| Compound | Symmetry | Theory | Remark | Formation energy [eV per atom] |
|---|---|---|---|---|
| tetragonal MoWFe4Pt6 | I4/mmm | TM | doubtful: it includes the strain energy of another functional's geometry | -0.23 |
| Cu4TiTe4 | I-42m | optB88-vdW | - | -0.28 |
| V3Pd6CuAg2 | Cmmm | PET-MAD-S 1.6 (machine-learned potential) | - | -0.20 |
| tetragonal HfPt2Si2 | I4/mmm | PET-MAD-S 1.6 (machine-learned potential) | - | -0.73 |
| Zr2VCo3 | R-3m | hybrid DFT (HSE06) | - | -0.01 |
| trigonal TaTi2C3 | P-3m1 | hybrid DFT (HSE06) | doubtful: it includes the strain energy of another functional's geometry | -0.97 |
| spinel ZnGa2O4 | Fd-3m | TM | - | -1.88 |
| tetragonal Cs2KMoBrCl5 | I4mm | DFT (r2SCAN) | - | -1.86 |
| orthorhombic SrCa3Rh2Ag2N2 | Fmmm | DFT (r2SCAN) | - | -0.58 |
| In3Al2BAs6 | Cm | PET-OMAD-S (machine-learned potential) | - | -0.11 |
| CsSnBiBr6 | P-31c | DFT-PBEsol | - | -1.15 |
| monoclinic Ti4Ta4W3 | C2/m | r2SCAN+SOC | doubtful: it includes the strain energy of another functional's geometry | -0.01 |
| orthorhombic CaMg2Ir | Cmcm | DFT (r2SCAN) | - | -0.37 |
| rhombohedral TaRuCuPt3 | R3m | DFT (r2SCAN) | - | -0.12 |
| monoclinic K3Ba6Bi2SbO3 | C2/m | DFT (r2SCAN) | - | -1.70 |
| orthorhombic Mg5Zr3Ta | Imm2 | AM05 | doubtful: it includes the strain energy of another functional's geometry | 0.08 |
| tetragonal Sc4SiPS2 | I-4m2 | MACE-MPA-0 (machine-learned potential) | - | -1.52 |
| hexagonal LaNi2In | P63/mmc | DFT (r2SCAN) | - | -0.37 |
| orthorhombic BaHOBr | Pnma | DFT (r2SCAN) | - | -2.26 |
| Cu7Al6 | R-3m | hybrid DFT (HSE06) | doubtful: it includes the strain energy of another functional's geometry | -0.14 |
| CsAgTeS3 | P21/c | DFT (LDA) | doubtful: it includes the strain energy of another functional's geometry | -0.48 |
| FeRhAl2 | P4/mmm | DFT (r2SCAN) | - | -0.67 |
| triclinic HfTiZr2Se2Te6 | P1 | optB88-vdW | doubtful: it includes the strain energy of another functional's geometry | -1.06 |
| monoclinic Li4NbSnF12 | C2/m | DFT (r2SCAN) | - | -3.12 |